Simulation summary

crystal & symmetry & system & theory & remark & result \\
\hline
Pd5SnTe2 & - & sheet & r²SCAN & - & density of states within about 0.4 eV of the Fermi level 0.426 states/eV per atom \\
AgPtZrMg & F-43m & - & r²SCAN & - & density of states within about 0.4 eV of the Fermi level 0.602 states/eV per atom \\
AuNiPdTi & I-4m2 & (100) surface, 11.5 Å film & r²SCAN & - & density of states within about 0.2 eV of the Fermi level 0.643 states/eV per atom \\
CuPt$_{6}$W & P4/mmm & Pd$_{\mathrm{Pt}}$ (next to 4 Cu and 8 Pt), 1 in 24 & vdW-DF3-opt2 & - & density of states within about 0.4 eV of the Fermi level 0.730 states/eV per atom \\
Al$_{8}$N$_{7}$P & Cm & V$_{\mathrm{Al}}^{0}$ (site 2 of 8), 32-atom cell, from the pure elements & TM & doubtful: it includes the strain energy of another functional's geometry & formation energy 4.1 eV \\
MoTaAs$_{4}$ & P2/m & - & HSE & - & calculated band gap 0.0 eV \\
Al$_{3}$In$_{3}$P$_{5}$Sb & P3m1 & Ge$_{\mathrm{Al}}$ (site 2 of 3), 1 in 12 & r2SCAN+SOC & - & density of states within about 0.4 eV of the Fermi level 0.077 states/eV per atom \\
Al$_{3}$Ga$_{4}$As$_{6}$Sb & R3m & Ge$_{\mathrm{Ga}}$ (site 1 of 4), 1 in 12 & r²SCAN & - & lattice constant a 4.068 Å; lattice constant c 69.76 Å; mean distance from the doped site to its 4 nearest neighbours 2.546 Å; change in volume per atom 0.608 % \\
Ga$_{2}$In$_{3}$AsSb$_{4}$ & Cm & - & r²SCAN & - & shortest distance between two atoms 2.470 Å \\
Hf$_{5}$Si$_{4}$ & P6$_{3}$/mcm & - & GAM & - & density of states within about 0.4 eV of the Fermi level 0.434 states/eV per atom \\
AuLiP$_{2}$ & C2/m & (010) surface, 4.8 Å film & HSE & - & calculated smallest direct gap 2.216 eV \\
In$_{2}$Ag$_{2}$Au$_{7}$ & C2/m & (110) surface, 6.2 Å film & r²SCAN & doubtful: the cells may differ in a second way, such as a distortion that only some of them made, so their differences needn't come from the stated change & density of states within about 0.2 eV of the Fermi level 0.342 states/eV per atom \\
Pd$_{3}$BaGe & Imma & Ag$_{\mathrm{Pd}}$ (site 2 of 2), 1 in 18 & MACE-MPA-0 (machine-learned potential) & - & substitution energy 0.6 eV \\
Al$_{3}$CuRu$_{2}$ & Pmma & (001) surface, 12.6 Å film & HSE & - & work function 4.8 eV \\
PbClI & P3m1 & isolated sheet, 2 layers & HSE & - & calculated band gap 3.6 eV \\
Al$_{2}$Zn$_{3}$Ag$_{3}$ & C2/m & (010) surface, 9.1 Å film & GGA-PBEsol & - & work function 4.5 eV \\